First-principles data

Formula & Space group & Case & Functional & ΔH$_{f}$ [eV per atom] & measured \\
\hline
MgCdTe2 & P-4m2 & - & r2SCAN+rVV10 & -0.77 & - \\
Ga1 In1 Mg1 Te4 & I$\bar{4}$ & - & DFT-r2SCAN & -0.61 & - \\
Rh1 Zn6 & Cmmm & - & vdW-DF-cx & -0.18 & - \\
Ag1 Li3 S2 & Ibam & - & DFT-HSE06 & -1.13 & - \\
Bi2 Ni1 Ti4 & I4/mcm & - & DFT-r2SCAN & -0.34 & - \\
Ge4 Sc5 & Pnma & no spin & DFT-r2SCAN & -0.93 & - \\
cotunnite-type SrH$_{2}$ & - & - & optB86b-vdW & -0.65 & formation enthalpy -42.3 kcal/mol (distorted PbCl2 type) \\
Ba1 O3 Sn2 & C2/c & - & r2SCAN+rVV10 & -2.02 & - \\
Ge1 Se1 Sn4 Te4 & R3m & - & HSE06+D3 & -0.28 & - \\
post-perovskite CaPtO$_{3}$ & - & - & DFT-HSE06 & -1.62 & - \\
Lu3 O7 Ta1 & C222$_{1}$ & - & r2SCANh & -3.69 & - \\
ordered MgTe$_{0.75}$Se$_{0.25}$ & P$\bar{4}$3m & - & r2SCAN+rVV10 & -1.12 & - \\
BaGa2SiSe6 & P1 & - & r2SCANh & -1.09 & - \\
Ni1 U1 Zn1 & P$\bar{6}$2m & - & DFT-r2SCAN & -0.20 & - \\
Ba1 Mg1 O7 Te2 & Ama2 & - & DFT-HSE06 & -1.80 & - \\
Mg1 Mn3 Ni1 O8 & Pmn2$_{1}$ & - & r2SCAN+U & -1.97 & - \\
K2PbO3 & Cmc21 & - & DFT-r2SCAN & -1.37 & - \\
Ba2 Bi2 O5 & P2$_{1}$/c & - & DFT-r2SCAN & -2.09 & - \\
Cd1 Mg1 P4 Sn2 & I$\bar{4}$ & - & r2SCAN+rVV10 & -0.28 & - \\
C4 Ta2 Ti3 & C2/m & - & DFT-r2SCAN & -0.91 & - \\
Gd1 Ir1 Si3 & I4mm & - & DFT-r2SCAN & -0.83 & - \\
As2 Ba1 Cu2 & I4/mmm & - & r2SCAN+rVV10 & -0.63 & - \\
Co2 Si3 & P6$_{3}$/mmc & - & DFT-r2SCAN & -0.28 & - \\
Nb2 O6 Ti1 & P321 & - & DFT-r2SCAN & -2.94 & - \\